First-principles data

an O vacancy near the interface of amorphous HfO2 on amorphous SiO2 (model 2), 1.2 Å into the amorphous SiO2 from interface 1, total charge 0, reaction: Si-Si + HF → Si-F + H-Si
functional: DFT-r2SCAN
remark: one path at one site in one model; an end point may not be fully relaxed; may include a change elsewhere in the stack; the reactants have a lower arrangement; not checked against measurements
initial-state energy relative to the isolated neutral site and gas-phase HF: -0.39 eV

O vacancy close to the SiO2/GaN interface for the two polar orientations of GaN, 1.1 Å into the amorphous SiO2 from interface 2, the N face, (000-1), of GaN against SiO2, total charge 0, reaction: Si-Si + HF → Si-F + H-Si
functional: RPBE
remark: one path at one site in one model; not checked against measurements
initial-state energy relative to the isolated neutral site and gas-phase HF: -0.12 eV
energy of the final state with respect to the neutral site plus free HF: 0.38 eV